{"formula": "cubic OsSi (osmium monosilicide)", "sg": "Pm-3m", "case": "isolated [100] nanowire with a diameter of 0.57 nm, made, 6 atoms per repeat, as Os3Si3", "xc": "r²SCAN", "remark": "not checked against measurements; magnetic here, unlike the bulk, perhaps spuriously", "energy per atom relative to the bulk crystal at 0 K [eV per atom]": 1.512, "excess energy per unit nominal surface area at 0 K [J m⁻²]": 2.74}
{"formula": "(111) face of TiN with NH filling all positions of the missing next nitrogen layer", "case": "C atom (bonded to 3 H and C; one of 3 alike) of intact adsorbed AlEt3, coverage 1.08 per nm²", "xc": "r2SCAN ΔSCF on r2SCAN+rVV10 geometries", "remark": "not checked against measurements; an idealized termination; the hole is probably overscreened in this small cell", "core-level C 1s binding-energy shift (relative to C bonded to 3 H and C in gaseous AlEt3, after adding the adsorbate-free surface's work function) [eV]": -2.87, "final-state (screening) part of the C 1s shift (relative to C bonded to 3 H and C in gaseous AlEt3, after adding the adsorbate-free surface's work function) [eV]": -1.45}
{"formula": "α-cristobalite SiO2(101) with a single-silanol surface concentration of 4.9 × 10¹⁴ cm⁻²", "case": "reaction O-AlMe(OiPr)* + NH2 → O-AlMe(OCMe2)* + NH3 (hydrogen abstraction by a radical; following O-H* + AlMe2(OiPr) → O-AlMe(OiPr)* + CH4; the grafted Al is bonded to one O and one OH of the surface), 1.63 nm² cell", "xc": "HSE06-D3(BJ)//r2SCAN+rVV10", "remark": "not checked against measurements", "final-state energy with the by-product desorbed, referenced to the isolated reactants (best site found) [eV]": -0.71}
{"formula": "(2×2) adatom and rest-atom reconstruction of bare Si(111)", "case": "In atom (in CH3In; bonded to C, and to 2 Si of the surface) of reacted InMe3 (split into CH3In (on Si) and 2 × CH3 (on Si)), coverage 0.65 per nm²", "xc": "r2SCAN ΔSCF on r2SCAN+rVV10 geometries", "remark": "its lab check passed, but had no case like this; the real surface's full reconstruction is left out; its calibration, in a metal, may not carry over; other products may be lower", "In 3d5/2 core ionization energy (relative to the vacuum level of the surface with no adsorbate, calibrated using one experimental peak) [eV]": 448.63}